First-principles data

Formula, Space group, System, Functional, Cell volume per atom [Å³/atom]
Al8Si, I4/mmm, -, DFT (PBEsol), 16
NbBaP2O8, #12, -, WC, 14
Rb3AuI2, I4/mmm, -, DFT (r2SCAN), 48
Al5P3As2, #160, +1.2% biaxial strain in the (0001) plane, DFT (r2SCAN), 22
NbScO4, #30, -, HISS, 11
PtIr2Zr, #65, -, SevenNet-0 (machine-learned potential), 16
AlB3P2As2, #35, -, r2SCAN+SOC, 15
Al9NbTaMo, #42, -, MACE-MPA-0 (machine-learned potential), 15